C13H19NO4 (P2_1) | hybrid DFT (HSE06) | calculated least direct gap 4.85 eV | calculated band gap with spin-orbit coupling 4.85 eV
MnTl2RbBr6 (P1) | hybrid DFT (HSE06) | calculated least direct gap 0.91 eV | calculated band gap with spin-orbit coupling 0.79 eV
ytterbium tribromide (R-3) | hybrid DFT (HSE06) | calculated least direct gap 2.53 eV
Bi4GeSe7 (P-3m1) | hybrid DFT (HSE06) | calculated least direct gap 0.86 eV | calculated band gap with spin-orbit coupling 0.22 eV | calculated least direct gap with spin-orbit coupling 0.22 eV
Mn2P3O10 (P2_1/m) | hybrid DFT (HSE06) | calculated least direct gap 0.55 eV
C5H5ClN2 (P21/c) | hybrid DFT (HSE06) | calculated least direct gap 3.97 eV | calculated band gap with spin-orbit coupling 3.95 eV
ordered MnI0.5Br0.5Cl (R3m) | hybrid DFT (HSE06) | calculated least direct gap 3.49 eV | calculated band gap with spin-orbit coupling 2.63 eV
Re3NiLa5O16 (P-1) | hybrid DFT (HSE06) | calculated least direct gap 1.46 eV
Ra2FeSbO6 (Fm-3m) | hybrid DFT (HSE06) | calculated least direct gap 3.33 eV | calculated band gap with spin-orbit coupling 3.20 eV
PaLiK2Te4 (P2/m) | hybrid DFT (HSE06) | calculated least direct gap 1.74 eV | calculated band gap with spin-orbit coupling 1.45 eV | calculated least direct gap with spin-orbit coupling 1.55 eV
Ga2AgAsSe2 (I-4m2) | hybrid DFT (HSE06) | calculated least direct gap 0.92 eV | calculated band gap with spin-orbit coupling 0.85 eV
TiCs2Br4Cl2 (C2/m) | hybrid DFT (HSE06) | calculated least direct gap 2.78 eV | calculated band gap with spin-orbit coupling 2.72 eV